DFT results

HfF4(100) with a single extra HfF4 formula unit, reaction HfH4* → HfH4(g) at the added Hf atom (originally bonded to 6 F), lateral cell area of 1.52 nm² | HSE06-D3(BJ)//r2SCAN+rVV10 (remark: not checked against measurements) | desorption energy (E_des) of the etch product 3.87 eV
OH⁻ attack on a WO2(OH)-OWO2OH cluster representing WO3 with W–O bond rupture in aqueous medium, explicit solvation by 6 extra waters, 1 molar etchant, hydrolytic mechanism | ωB97M-V/C-PCM//B3LYP-D4 (remark: this method missed its lab check; the change with temperature is unreliable; the metal has fewer neighbors than in many solids, so may react far more easily than its film; the metal may hold too few waters; ωB97M-V's barriers on metals are below measured ones; forms with a further bridge, which can be much lower, were left out) | log10 of the reaction rate per bond in 1/s from the Eyring equation at 80 °C with 1 M etchant 7.5
surface-bound CH3OH on (210)-oriented HfSi (silicon termination, axial lengths b < c < a) | rev-vdW-DF2 | shortest interfacial O–Hf bond, adsorbate O to surface Hf 2.27 Å | C–H bond distance in the adsorbate 1.10 Å | C–O bond distance in the adsorbate 1.45 Å | O–H bond distance in the adsorbate 0.98 Å
Ag substituting for Al at the coincidence interface of Al-terminated θ-CuAl2(001) with two sheets of graphene, solute density one per 1.08 nm², 3:20 coincidence cell, 15° rotation, graphene strained by 3.5% and -0.4% | rev-vdW-DF2 (remark: the same calculation in r2SCAN missed its lab check; an idealized interface, with no sites tried inside the graphene) | Rice-Wang ΔW_sep per solute, solute retained on the cleaved CuAl2 surface (< 0 embrittling) -0.02 eV
low-density amorphous InGaZnO4 (4.75 g/cm³), O atom (neighbours Zn at 1.85 Å (which has 3 O), In at 2.06 Å (5 O), In at 2.15 Å (5 O); 3.59 Å from the defect) at an O vacancy holding one H (charge 0; as H on metal; the missing O was bonded to 2 In and 1 Zn; nearest metals In at 1.6 Å, Zn at 2.4 Å, In at 2.4 Å, Ga at 3.0 Å and In at 3.7 Å) | HSE06 on r2SCAN geometries (remark: not checked against measurements; a learned potential made the glass; it may ionize in a larger cell; this form is never the stable one in HSE06) | ¹⁷O a_iso -57.9 MHz | principal ¹⁷O HFCC (smallest in magnitude) -45.9 MHz | ¹⁷O hyperfine tensor eigenvalue of second-largest magnitude -46.5 MHz | largest-magnitude principal value of the ¹⁷O hyperfine tensor -81.3 MHz
Si–Si bond rupture in aqueous medium with HF as the etching species (silicon represented by the cluster SiF3–SiH2OH), with 3 extra explicit water molecules and 1 M etchant, via an associative route | ωB97M-V/SMD//B3LYP-D4 (remark: this method missed its lab check) | Gibbs free energy of activation ΔG‡ at 25 °C for the greatest climb from the reactants or any previously reached minimum (whether or not on the path) 83.1 kJ mol⁻¹ | log10 of the reaction rate per bond in 1/s from the Eyring equation at 25 °C with 1 M etchant -1.8 | common logarithm of the per-bond second-order rate constant k2 in L mol⁻¹ s⁻¹ (Eyring theory, 25 °C, infinite dilution) -1.3
isolated slab with 6 metal-atom layers built from bulk ferroelectric Pca21 ZrO2 in the (010) orientation, polar axis c, 2×1 cell, bare, doped with 2 N for O and 1 O vacancy per 54 Å² cell, dopants in the second cation layer | r2SCAN+rVV10 (remark: not checked against measurements; the doped film is only metastable) | average change in bond vectors far from the dopants 0.16 Å
amorphous In-Ga-Zn oxide (In:Ga:Zn = 4:1:1), O atom (bonded to 3 In and 1 Ga; 3.15 Å from the defect) at an O vacancy (charge 0; the missing O was bonded to 4 In; nearest metals In at 1.8 Å, In at 2.1 Å, In at 2.2 Å, In at 2.8 Å and In at 3.5 Å) | r²SCAN (remark: such values missed their lab check; a learned potential made the glass; includes a lasting rearrangement of the glass) | ¹⁷O quadrupolar coupling constant C_Q -4.11 MHz | ηQ 0.83
an adlayer of NH2 on Al-terminated NiAl(100), 1.0 nm² cell | optB88-vdW//rev-vdW-DF2 (remark: not checked against measurements; a forced packing, past saturation) | average formation energy per adsorbate at a coverage of 16.1 nm⁻², relative to gas-phase NH3 and H2 -0.25 eV
hexagonal GaN, substitutional Mn impurity at the Ga site (Mn_Ga), charge +1, spin 3/2, about Cs symmetry, nucleus: Ga with 4 N at 1.93 to 2.00 Å, 3.16 Å from the atom with the most spin, mean of 2 alike | HSE | ⁶⁹Ga quadrupole coupling constant 16.0 MHz | quadrupolar asymmetry parameter ηQ 0.20 | Voronoi spin population of the atom 0.004 electrons | PAW-sphere s spin population of the atom 0.002 electrons | spin-up minus spin-down p occupation in the atom's PAW sphere 0.002 electrons
α-quartz SiO2 (space group P3221), Al on Si's site next to interstitial H, net spin 1 μB at charge +1 and 0 μB at charge 0 | HISS (remark: such values missed their lab check) | effective harmonic phonon energy of the q = +1 potential energy curve in the +1/0 configuration coordinate diagram 46 meV | Franck–Condon relaxation energy in charge state 0 after a vertical transition from charge state +1 1.74 eV | Huang-Rhys parameter for charge state 0, from the relaxed geometry of charge state +1 27 | effective harmonic phonon energy of the q = 0 potential energy curve in the +1/0 configuration coordinate diagram 59 meV | photoluminescence linewidth at 0 K for recombination of a conduction-band electron with the defect in charge state +1 0.81 eV
clean 2×1-reconstructed Si0.5Ge0.5(001) surface, band of the antisymmetric B-H stretch of BH2 bonded to Si (one mode per cell) at the reacting site after the step BH3(g) → BH2* + H* (at the two atoms of one dimer (bare Si and bare Si)), lateral cell size 2.5 nm² | rev-vdW-DF2 (remark: the product may have lower forms) | harmonic vibrational wavenumber ν̃ 2585 cm-1
an O vacancy with added N near the interface of amorphous Al2O3 on amorphous InGaZn4O7, 1.0 Å into the amorphous InGaZn4O7 from interface 1 | TASK (remark: one site in one model; one charge is only metastable; includes a wider rearrangement of the stack; the same calculation in HSE06 missed its lab check) | thermodynamic charge-state transition energy (+4/+3) measured from the valence band top of amorphous InGaZn4O7 -1.08 eV
diffusion of the pair of substitutional P and a vacancy on Cu sites along the Σ5 (310)[001] symmetric tilt grain boundary in θ-CuAl2 | RPBE (remark: not checked against measurements) | ΔE_seg (reference: same defect in bulk CuAl2, negative = segregation favored) -0.56 eV
single Ge vacancy in the near-interface region of GeO2 on (001)-oriented Ge, 0.9 Å into the Ge from interface 1, at a site bonded to 2 Ge + 2 O | HSE (remark: one site in one model; one charge is only metastable; the defect moves or rebonds away from this site; includes a wider rearrangement of the stack; the carrier is trapped on other atoms nearby; not converged with the cell's size; this method missed its lab check; includes rebonding) | charge transition level above the Ge VBM for -1 → 0, at the fixed geometry of the initial charge state -0.36 eV | Franck-Condon relaxation energy in charge state 0 after the vertical transition from -1 1.41 eV | ΔQ = (Σ mi ΔR_i²)^½ between charge states 0 and -1 18.8 amu^½ Å
OsAl (space group No. 221), substitutional Rh impurity at the Os site (Rh_Os), rich limits from the elemental reference phases or the onset of spontaneous vacancy formation, neglecting secondary compound phases | optB86b-vdW on r2SCAN geometries (remark: not checked against measurements) | solution energy of Rh under Os-rich conditions, relative to bulk Rh -1.38 eV | solution energy of Rh under Al-rich conditions, relative to bulk Rh -2.12 eV